r2SCAN+D3(BJ) predicts that orthorhombic B2NP (Cmm2, #35) (at 2 GPa) has a calculated Eg of 0.56 eV.

GW (G₀W₀@PBEsol) gives CrO3 (Ama2) (+1.6% biaxial strain in the (010) plane) a calculated Eg of 4.03 eV. In the lab, unstrained CrO3 (Ama2) shows an optical gap of 2.0 eV (crystalline).

DFT (LDA) gives a free-standing 2D crystal of PdTa2Te5 a calculated Eg of 0.00 eV.

PBE0@PBE gives a free-standing 2D crystal of InBr3 a calculated Eg of 4.97 eV.